Simulation summary

A surface O atom (bonded to H and Al, and to Hf of the adsorbate; donating an H bond to Cl; 0.6 Å below the adsorbate-free surface's top heavy atom) beside intact adsorbed HfCp2Cl2 on amorphous Al2O3 with a surface OH density of 7.2 nm⁻² (coverage 0.90 × 10¹⁴ cm⁻²) was studied in PBEsol ΔSCF on r2SCAN+rVV10 geometries (remark: its lab check passed, but had no case like this; one small patch, and a learned potential made the glass; the surface is metastable, as it has a lower form), where its O 1s binding energy (referenced to the vacuum level of the adsorbate-free surface, calibrated to one measured line) equals 536.73 eV and its O 1s binding energy shift relative to the substrate peak equals 0.69 eV. A surface O atom (bonded to H and Si, and to Hf of the adsorbate; level with the adsorbate-free surface's top heavy atom) beside the adsorbed product of the step O-Hf(NEt2)3* → O-Hf(NHEt)(NEt2)2* + CH2=CH2 (earlier: Hf(NEt2)4 binds at O-H and loses NEt2 as HNEt2) on α-cristobalite SiO2(101) surface with 4.9 single silanol groups per nm² (coverage 0.61 × 10¹⁴ cm⁻²) was studied in r2SCAN ΔSCF on r2SCAN+rVV10 geometries (remark: its lab check passed, but had no case like this; the product may have lower forms), where its O 1s binding energy (referenced to the vacuum level of the adsorbate-free surface, calibrated to one measured line) equals 538.81 eV, its O 1s binding energy shift relative to the substrate peak equals 0.83 eV, its O 1s BE shift from the substrate line (initial-state part only) equals 0.81 eV and its O 1s core-level shift from the substrate line (final-state part only) equals 0.02 eV. The mean line of the regular O atoms 3 to 5.5 Å from the metal in the monoclinic HfO2(010) in a stack of stack of HfO2 (monoclinic, (010) orientation) between TiN(001) electrodes with its oxygen content raised by 7.5 atoms/nm² was studied in r2SCAN ΔSCF (remark: one small model of the interface; the oxide's binding energies are probably too high), where its O 1s BE (vs. EF, calibrated to one measured line) equals 530.64 eV. An O atom (bonded to O, and to Ir of the surface) of intact adsorbed O2 on Ir(111), with a quarter layer of O in fcc hollows (2×2) (coverage 0.98 per nm²) was studied in PBEsol ΔSCF on r2SCAN+rVV10 geometries, where its O 1s BE (vs. EF, one-point calibration to experiment) equals 530.90 eV. An O atom (in C6H15O3Si; bonded to C and Si, and to Hf of the surface; one of 2 alike) of the adsorbed product of the step O-H* + Si(OEt)4 → O-Si(OEt)3* + EtOH on hydroxylated monoclinic HfO2(-111) surface (2.3 terminal OH/nm², 2.3 bridging OH/nm²) (coverage 0.76 × 10¹⁴ cm⁻²) was studied in PBEsol ΔSCF on r2SCAN+rVV10 geometries (remark: its lab check passed, but had no case like this; the product may have lower forms), where its O 1s binding energy (referenced to the vacuum level of the adsorbate-free surface, calibrated to one measured line) equals 537.28 eV and its O 1s binding energy shift relative to the substrate peak equals 1.93 eV. Within RPBE ΔSCF on r2SCAN+rVV10 geometries, an O atom (bonded to H and C, and to Ru of the surface) of intact adsorbed HCOOH on bare RuAl(110) surface (coverage 1.00 × 10¹⁴ cm⁻²) (remark: its lab check passed, but had no case like this; at best metastable, as a reacted form is lower) is found to have an O 1s BE (vs. EF, one-point calibration to experiment) of 533.29 eV. Within RPBE ΔSCF on r2SCAN+rVV10 geometries, an O atom (bonded to Ti of the surface) of reacted N2O (split into N2 (with no bond to the surface) and O (on Ti)) on TiN(111) with a mixed O/OH termination (O:OH = 2:1) filling all sites of the next N layer (coverage 1.08 × 10¹⁴ cm⁻²) (remark: its lab check passed, but had no case like this; an idealized termination; other products may be lower) is found to have an O 1s BE (vs. EF, one-point calibration to experiment) of 529.19 eV. A surface O atom (bonded to H and Ti, and to In of the adsorbate; donating an H bond to O; level with the adsorbate-free surface's top heavy atom) beside the adsorbed product of the step O-H* + InMe3 → O-InMe2* + CH4 on TiO2(001) (anatase, hydroxylated, terminal OH at 4.7 nm⁻²) (coverage 0.78 × 10¹⁴ cm⁻²) was studied in HSE06 ΔSCF on r2SCAN+rVV10 geometries (remark: its lab check passed, but had no case like this; the real surface's full reconstruction is left out; the product may have lower forms), where its O 1s binding energy (referenced to the vacuum level of the adsorbate-free surface, calibrated to one measured line) equals 536.69 eV and its O 1s binding energy shift relative to the substrate peak equals 0.93 eV. Within PBEsol ΔSCF on r2SCAN+rVV10 geometries, an O atom (in a molecule with no bond to the surface; bonded to H and C; accepting an H bond from O, donating an H bond to O) of intact adsorbed MeOH on Si(100)-(2×1) with every dimer capped by one OH and one H, the OH groups aligned on one side of the row (coverage 0.85 × 10¹⁴ cm⁻²) is found to have an O 1s binding energy (referenced to the vacuum level of the adsorbate-free surface, calibrated to one measured line) of 537.40 eV. Within r2SCAN ΔSCF on r2SCAN+rVV10 geometries, an O atom (bonded to C and Zr; one of 4 alike) of gaseous tetramethoxozirconium (Zr(OMe)4) (single molecule in vacuum) (remark: its lab check passed, but lacked some of these elements) is found to have an O 1s binding energy (referenced to the vacuum level, calibrated to one measured line) of 536.77 eV, an O 1s CLS relative to O coordinated to 2 H in an isolated H2O molecule of -3.13 eV, an initial-state term of ΔEB(O 1s) relative to O attached to 2 H in H2O gas of -0.76 eV and a final-state contribution to the O 1s core-level shift relative to O bonded to 2 H in gas-phase H2O of -2.37 eV. Within r2SCAN ΔSCF on r2SCAN+rVV10 geometries, an O atom (in ClMoO2; bonded to Mo, and to Al of the surface) of the adsorbed product of the step MoO2Cl2 → MoO2Cl* + Cl* on bare AlN(10-10) surface (coverage 1.08 × 10¹⁴ cm⁻²) (remark: its lab check passed, but had no case like this; the product may have lower forms) is found to have an O 1s binding energy (referenced to the vacuum level of the adsorbate-free surface, calibrated to one measured line) of 535.69 eV. A surface O atom (bonded to Zn, and to Zr of the adsorbate; accepting an H bond from O; 0.5 Å above the adsorbate-free surface's top heavy atom) beside the adsorbed product of the step O-H* + Zr(NMe2)4 → O-Zr(NMe2)3* + HNMe2 on hydroxylated wurtzite ZnO(0001), with 5.6 bridging OH per nm² (coverage 0.92 per nm²) was studied in PBEsol ΔSCF on r2SCAN+rVV10 geometries (remark: its lab check passed, but had no case like this; the slab has an unscreened polarization field; the slab's own field lowers the top's lines by roughly 0.2 eV against the substrate's; the product may have lower forms), where its O 1s binding energy (referenced to the vacuum level of the adsorbate-free surface, calibrated to one measured line) equals 532.77 eV and its O 1s binding energy shift relative to the substrate peak equals -0.75 eV. An O atom (bonded to H and C, and to Ru of the surface; donating an H bond to O) of intact adsorbed acetylacetone (enol) on bare Ru(0001) slab (coverage 0.99 × 10¹⁴ cm⁻²) was studied in RPBE ΔSCF on r2SCAN+rVV10 geometries (remark: its lab check passed, but had no case like this), where its O 1s BE (vs. EF, one-point calibration to experiment) equals 532.62 eV. A surface O atom (bonded to 2 Ir; level with the surface's top heavy atom; one of 6 alike) of bare IrO2(110) surface was studied in PBEsol ΔSCF on r2SCAN+rVV10 geometries (remark: its lab check passed, but had no case like this; the thin slab distorts), where its O 1s BE (vs. EF, one-point calibration to experiment) equals 528.77 eV and its O 1s binding energy shift relative to the substrate peak equals -1.82 eV. An O atom (bonded to N, and to 2 Mo of the surface) of intact adsorbed NO on bare Mo(110) slab (coverage 0.89 × 10¹⁴ cm⁻²) was studied in r2SCAN ΔSCF on r2SCAN+rVV10 geometries, where its O 1s BE (vs. EF, one-point calibration to experiment) equals 531.33 eV. A surface O atom (bonded to 5 Mg, and to C of the adsorbate; 0.1 Å above the adsorbate-free surface's top heavy atom) beside intact adsorbed CF2 on bare MgO(100) surface (coverage 0.71 × 10¹⁴ cm⁻²) was studied in HSE06 ΔSCF on r2SCAN+rVV10 geometries (remark: its lab check passed, but had no case like this; at best metastable, as a reacted form is lower), where its O 1s binding energy (referenced to the vacuum level of the adsorbate-free surface, calibrated to one measured line) equals 536.22 eV and its O 1s binding energy shift relative to the substrate peak equals 2.52 eV. A surface O atom (bonded to 3 Zn, and to Al of the adsorbate; 1.6 Å below the adsorbate-free surface's top heavy atom) beside intact adsorbed AlEt3 on bare non-crystalline InGaZnO4 (coverage 0.86 × 10¹⁴ cm⁻²) was studied in r2SCAN ΔSCF on r2SCAN+rVV10 geometries (remark: its lab check passed, but had no case like this; one small patch, and a learned potential made the glass; at best metastable, as a reacted form is lower), where its O 1s binding energy (referenced to the vacuum level of the adsorbate-free surface, calibrated to one measured line) equals 536.65 eV, its O 1s binding energy shift relative to the substrate peak equals 0.62 eV, its O 1s BE shift from the substrate line (initial-state part only) equals 0.44 eV and its O 1s core-level shift from the substrate line (final-state part only) equals 0.18 eV. Within HSE06 ΔSCF on r2SCAN+rVV10 geometries, fluorinated hexagonal La2O3(0001), with 15.0 F per nm² (remark: its lab check passed, but had no case like this; one of several forms of this termination; the surface is metastable, as it has a lower form; the substrate's O line converged slowly) is found to have an interior O 1s BE (depth ≈ 6 Å, vs. E_vac, one-point calibration to experiment) of 534.38 eV. An O atom (bonded to 3 Ti at 1.99 to 2.13 Å and 1 Zr at 2.03 Å; 1.1 Å outside the electrode's outer plane that the polarization points towards) in a stack of orthorhombic Hf0.5Zr0.5O2 sandwiched between two TiN(111) electrodes was studied in PBEsol ΔSCF on r2SCAN geometries (remark: atoms' shifts narrowly missed their lab check; one small model of the interface; the stack's own moments are left out; the oxide's binding energies are probably too high), where its O 1s BE (vs. EF, calibrated to one measured line) equals 531.20 eV. Within r2SCAN ΔSCF on r2SCAN+rVV10 geometries, an O atom (bonded to C; one of 3 alike) of intact adsorbed Mo(CO)6 on clean monoclinic ZrO2(-111) surface (coverage 0.75 × 10¹⁴ cm⁻²) (remark: its lab check passed, but had no case like this) is found to have an O 1s binding energy (referenced to the vacuum level of the adsorbate-free surface, calibrated to one measured line) of 538.19 eV, an O 1s binding energy shift relative to the substrate peak of 3.04 eV, an O 1s BE shift from the substrate line (initial-state part only) of 2.21 eV and an O 1s core-level shift from the substrate line (final-state part only) of 0.83 eV.